HSEsol gives a film, in (111) orientation, of molybdenum oxide (MoO2) (≈8 Å thick, O → S substitution at the outermost O sites) a maximum spin magnetic moment on a single atom of 1.405 Bohr magnetons. r²SCAN predicts that a film, in (11-20) orientation, of HgAsP (~9 Å thick, indexed on the ordered crystal's axes, outermost P replaced by Bi) has a CBM depth below vacuum of 4.06 eV. EAM (force field) gives intermetallic TiPd7Cu4 (10-10) [P-3m1] (11.1 Å slab) (remark: doubtful: the cell's symmetry or starting geometry may have kept it from a lower structure) a γ_surf of 1.68 J m⁻². rVV10 gives neutral interstitial Hg in mercury selenide (HgSe) [Pnma] (Hg-rich environment, 32 atoms per supercell) a defect formation enthalpy ΔH_f of 1.14 eV. r2SCAN+rVV10 gives intermetallic Mg4NiAu2 (10-10) [R-3m] (3.9 Å slab) a density of states within about 0.2 eV of the Fermi energy of 0.419 states/eV per atom. LDA gives iron silicide (Fe5Si) [P4/mmm] a magnetization M of 1.90 Bohr magnetons per atom. r2SCAN+D3(BJ) predicts that Hf-site Rh in hafnium selenide (HfSe3) [P21/m] (sublattice concentration 1/8) has a length of lattice vector a of 5.407 Å, a unit cell dimension b of 3.679 Å, a c-axis length of 9.431 Å, an average distance from the impurity site to the 8 nearest atoms of 2.701 Å and a volume change per atom of -1.397 %. PBEsol gives Te-site Cl in Bi2O2Te [I4/mmm] (sublattice concentration 1/5) a substitutional energy of -1.03 eV. r²SCAN predicts that Y-site Ce (site 1 of 2) in C-type Y2O3 (sublattice concentration 1/16) has a substitutional energy of 0.70 eV. MVS predicts that the (001) surface of WPt2 [Cmcm] (11.3 Å film) has a workfunction of 5.22 eV. PBEsol+D3(BJ) gives indium bismuth selenide (In3BiSe) [P21/m] (remark: doubtful: it includes the strain energy of another functional's geometry) a formation energy per atom of -0.12 eV/atom. r²SCAN predicts that CaGa2SiN4 (100) [I-42m] (12.3 Å slab) has a CBM depth below vacuum of 4.77 eV.